DFT results

Mg2Si5N8 in #9, (10-1) surface / DFT (r2SCAN) (remark: may be polar) / surface energy: 2.36 J/m²
Sn3MgSr3 in #59 / DFT (r2SCAN) / volume: 32.9 Å³ per atom
CuHfGe in #62, (101) surface / DFT (r2SCAN) / work function: 4.59 eV
RhNdBr in #166 / rev-vdW-DF2 / density: 6.55 g/cm³ / energy above competing phases: 27 meV/atom / states at Fermi level: 0.15 per eV per atom
Cu3BiSe4 in #121 / r2SCAN+rVV10 / shear modulus: 17 GPa / Young's modulus: 46 GPa
Zn3N4Te in #31 / DFT (r2SCAN) / volume: 12.6 Å³ per atom
Nb4O5 in #137 / DFT (r2SCAN) / density: 7.02 g/cm³ / energy above competing phases: 14 meV/atom / cohesive energy: 6.85 eV/atom
orthorhombic palladium disulfide / DFT (r2SCAN) / density: 4.71 g/cm³ / energy above competing phases: -34 meV/atom / cohesive energy: 3.66 eV/atom; vs observed: density = 4.75 g/cm³